Formula  Space group  System  Functional  Remark  Result
AlBP$_2$  P$\bar{4}$m2  +1% (001) biaxial strain, out-of-plane dimension fixed  DFT-HSE06  -  calculated electronic band gap 1.53 eV
As$_2$B$_3$InSb$_2$  C2  -  DFT-r2SCAN  -  cell volume per atom 19.1 Å³/atom
MgZrIrRh  F-43m  -  DFT-r2SCAN  -  electronic density of states near the Fermi level (within about 0.2 eV) 0.210 states/eV per atom; mean carrier speed at the Fermi energy 4.567 10⁵ m/s; Drude plasma energy ħω_p averaged over directions 2.595 eV; product of resistivity and electron mean free path, averaged over directions 40.55 10⁻¹⁶ Ω m²
CNbZr$_2$  P$\bar{6}$m2  -  HISS  -  electronic density of states near the Fermi level (within about 0.2 eV) 0.716 states/eV per atom
MoPt  P4/mmm  -  PET-OMAD-S (machine-learned potential)  -  cell volume per atom 14.9 Å³/atom
Cu$_2$Sc$_3$Zr  P4/mmm  -  DFT-r2SCAN  without LO-TO splitting  highest phonon wavenumber at q = 0 (without LO–TO splitting) 216 cm-1
cubic Laves phase Cr$_2$Zr  -  -  DFT-r2SCAN  -  electronic density of states near the Fermi level (within about 0.2 eV) 0.624 states/eV per atom
AlAsIn$_2$P$_2$  Cm  -  DFT-HSE06  -  minimum first-shell coordination distance d$_{min}$ of In 2.523 angstrom; first-shell In bond distance (max.) 2.664 angstrom